First-principles data

Within r²SCAN, the (001) facet of Ca6La6ScGa6Al6Hf6SbO48 in P1 is found to have a surface energy of 1.37 J/m².
The (20-21) facet of NiAs-type TiSe was studied in r2SCAN+D4, where its surface energy equals 0.99 J/m².
The (120) facet of AlNbO3 in Pca21 was studied in r²SCAN, where its surface energy equals 1.59 J/m².
The (11-20) facet of SiBCP in P3m1 was studied in r²SCAN, where its surface energy equals 1.85 J/m².
Within r2SCAN+rVV10, the (010) surface of Rb2CuZnSiAs3 in Pm is found to have a surface energy of 0.35 J/m².
The (10-11) surface of HfTa8Pt8AuGa9 in P31m was studied in r²SCAN (remark: may be polar), where its surface energy equals 2.46 J/m².
Within r²SCAN, the (211) facet of Al2SiTe in I-42d is found to have a surface energy of 0.79 J/m².
The (110) facet of ZnCrTe2 in I-42d was studied in r²SCAN, where its surface energy equals 0.34 J/m².
Within r²SCAN, the (10-11) surface of Mg3Rh3In in R-3m is found to have a surface energy of 1.44 J/m².
Within r²SCAN, the (100) facet of rutile TiO2 is found to have a surface energy of 0.92 J/m². In experiments on TiO2 (rutile, P42/mnm), the mean surface energy is 2.2 J/m² (surface enthalpy).
Within r2SCAN+rVV10, the (10-2) surface of P4O6Se in P21/c is found to have a surface energy of 0.15 J/m².
The (116) facet of TlAuS2 in I-42d was studied in r2SCAN+rVV10 (remark: perhaps lowered by a distortion), where its surface energy equals 0.30 J/m².